First-principles data

Calculations on the reaction Al(C2H5)3(g) + RuO4(g) → RuAl(s) + 3/2 C2H4(g) + 3/2 C2H6(g) + 2 O2(g) with ωB97M-V with measured sublimation enthalpies and rev-vdW-DF2's formation energy of the solid (remark: this method missed its lab check) yield a reaction enthalpy at 298 K of -0.77 eV.
Calculations on the overall reaction Mo(CH2CHCH2)4(g) + 24 N2O(g) → Mo(s) + 12 CO2(g) + 10 H2(g) + 24 N2(g) with ωB97M-V with measured sublimation enthalpies (remark: this method missed its lab check) yield a reaction enthalpy at 298 K of -73.64 eV.
Calculations on the reaction Ru(Me-amd)2(CO)2(g) + 2 N2H4(g) → Ru(s) + 8 HCN(g) + 2 CO(g) + 9 H2(g) (Me-amd: N,N'-dimethylacetamidinate) with ωB97M(2) with measured sublimation enthalpies (remark: the same calculation in ωB97M-V missed its lab check) yield a reaction enthalpy at 298 K of 10.09 eV.
Calculations on the reaction Co(acac)2(g) + 11 H2(g) → Co(s) + 2 CH3CHCH2(g) + 4 CH4(g) + 4 H2O(g) (acac: acetylacetonate) with ωB97M-V with measured sublimation enthalpies (remark: this method missed its lab check) yield a reaction enthalpy at 298 K of -5.14 eV.